DFT results

## TiN on GaN(0001̄)
r²SCAN results
interfacial energy per unit area (γ_int): 1.14 J/m²

## hexagonal Ba₄Ta₂O₉(0001) with a hexagonal Cd(0001) overlayer
r²SCAN+rVV10 results
remark: this method failed a lab check: work of separation
ideal work of separation (W_sep): 0.59 J/m²

## TiSi(001)/Si(111), O interstitial at the interface, areal density 1.95 × 10¹⁴ cm⁻²
r²SCAN results
remark: an idealized interface; this method failed its lab check
electron Schottky barrier height: 0.18 eV
hole barrier height: 0.59 eV

## tetragonal Zn₃P₂(100) deposited on hexagonal Si₃N₄(101̄0)
r²SCAN+rVV10 with HSE06 band edges results
ΔE_v (Zn₃P₂ relative to Si₃N₄): 1.43 eV
ΔE_c (Zn₃P₂ relative to Si₃N₄): -3.19 eV

## P-3m1 NiTe2(0001) on R-3m KNdTe2(0001)
r²SCAN+rVV10 results
shortest nearest-neighbor distance across the interface: 3.36 Å
interface dipole (ID): 2.32 eV

## Ga on c-BN(110)
r²SCAN with HSE06 band edges results
remark: this method failed its lab check
Schottky barrier to the conduction band: 2.27 eV
Schottky barrier to the valence band: 3.51 eV

## TaSi₂ on InAs(001)
r²SCAN with HSE06 band edges results
remark: this method failed a lab check: a barrier's change between two contacts on one III–V crystal; this method failed a lab check: a barrier's change between two nitrides or other such compounds on Si or Ge
Schottky barrier to the conduction band: -0.41 eV
Schottky barrier to the valence band: 0.66 eV

## monoclinic ZnAs₂(100) with a tetragonal AlGaAs₂(001) [zincblende (100)] overlayer
r²SCAN+rVV10 results
ideal work of separation (W_sep): 0.67 J/m²
shortest nearest-neighbor distance across the interface: 2.43 Å
interface dipole (ID): 0.50 eV

## GaN with an a-Sn₀.₈Si₀.₂O₂ overlayer
dielectric-dependent PBE0 results
remark: a learned potential made the glass
theoretical band-gap energy of the gate insulator: 4.065 eV

## Yb₃Ge₅ on ZnO(0001)
r²SCAN with HSE06 band edges results
remark: this method failed its lab check
Schottky barrier to the conduction band: -0.40 eV
Schottky barrier to the valence band: 2.90 eV

## film of largely disordered Sr₃Ir on a-Al₂O₃, interfacial oxygen 2 nm⁻²
r²SCAN results
remark: a learned potential made the glass
work function of the separated electrode: 2.712 eV
ideal work of separation with unrelaxed surfaces: 2.973 J/m²

## Al in place of Si at the interface of TiN(111) on 4H-SiC(0001), 3.05×10¹⁴ per cm²
r²SCAN results
remark: an idealized interface; this method failed its lab check on Si and Ge
substitutional site energy on the Si site in the interior of 4H-SiC, relative to the main interface site: 0.52 eV
energy of the impurity substituting for Si in the fifth atomic layer of 4H-SiC, relative to the main interface site: 0.45 eV
energy relative to the main interface site for a dopant substituting for Si in the 3rd atomic layer of 4H-SiC: 0.35 eV
substitutional site energy at Si in the 4H-SiC atomic layer nearest the interface, measured from the main interface site: 0.00 eV

## HfOs on CdSe(0001)
r²SCAN with HSE06 band edges results
remark: this method failed its lab check
Schottky barrier to the conduction band: -0.13 eV
Schottky barrier to the valence band: 1.55 eV

## tetragonal SnO₂(110) with a rhombohedral Ti₅Al₂C₃(0001) overlayer
r²SCAN+rVV10 results
remark: this method failed a lab check: work of separation
ideal work of separation (W_sep): 4.50 J/m²

## film of crystalline Nb₃TiN₄ on a-Al₂O₃, interfacial oxygen 2 nm⁻²
r²SCAN results
remark: a learned potential made the glass
work function of the separated electrode: 4.966 eV
ideal work of separation with unrelaxed surfaces: 3.213 J/m²

## P4/mmm FePt(100) on Cmcm Al2TiO5(011)
r²SCAN+rVV10 results
remark: this method failed a lab check: work of separation
ideal work of separation (W_sep): 0.75 J/m²